{"formula": "RbBTiO4", "sg": "F-43m", "xc": "DFT (LDA)", "theoretical bandgap [eV]": 3.97}
{"formula": "WMoSiGe3", "sg": "Amm2", "xc": "DFT-HSE06", "theoretical bandgap [eV]": 0.00}
{"formula": "CrHfWN3", "sg": "P3m1", "case": "on the lattice of CrTiWN3", "xc": "r2SCAN+rVV10", "theoretical bandgap [eV]": 0.00}
{"formula": "MgYSn2", "sg": "P4/mmm", "xc": "DFT-HSE06", "theoretical bandgap [eV]": 0.00}
{"formula": "LiHgBiF6", "sg": "P3", "xc": "DD-RSH-CAM", "theoretical bandgap [eV]": 6.91}
{"formula": "Nowotny–Juza lithium zinc arsenide", "case": "+2% uniaxial strain along [110], other dimensions held", "xc": "DFT-PBEsol", "theoretical bandgap [eV]": 0.55, "experiment": "unstrained LiZnAs (F-43m): band gap 1.51 eV"}
{"formula": "Hf2MnAu", "sg": "P4/mmm", "case": "on the lattice of Hf2MoAu", "xc": "DFT-HSE06", "theoretical bandgap [eV]": 0.00}
{"formula": "InAl2P2Sb", "sg": "P3m1", "xc": "DFT-HSE06", "remark": "doubtful", "theoretical bandgap [eV]": 0.22}
{"formula": "tetrachlorogermane (GeCl4)", "sg": "C2/c", "case": "at 3 GPa", "xc": "HSE06+D3(BJ)", "theoretical bandgap [eV]": 5.51}
{"formula": "Ru3CuAl4", "sg": "Pmmm", "xc": "BLYP", "theoretical bandgap [eV]": 0.00}
{"formula": "AgY2Sc", "sg": "P4/mmm", "case": "on the lattice of MgY2Sc", "xc": "DFT-HSE06", "theoretical bandgap [eV]": 0.00}
{"formula": "1T-tungsten(IV) sulfide", "sg": "P-3m1", "xc": "GFN1-xTB (tight binding)", "theoretical bandgap [eV]": 0.00, "experiment": "WS2 (P63/mmc): band gap 1.35 eV (indirect, bulk)"}
{"formula": "LaAuGa3", "sg": "I4mm", "case": "on the lattice of LaNiGa3", "xc": "DFT-r2SCAN", "theoretical bandgap [eV]": 0.00}
{"formula": "La6As3P", "sg": "Cm", "case": "+1.5% uniaxial strain along [100]", "xc": "DFT-HSE06", "theoretical bandgap [eV]": 0.00}
{"formula": "Ru5Cu3", "sg": "P-6m2", "xc": "WC", "theoretical bandgap [eV]": 0.00}
{"formula": "Ba2Y2Li3Ag", "sg": "I4mm", "xc": "DFT-PBEsol", "theoretical bandgap [eV]": 0.00}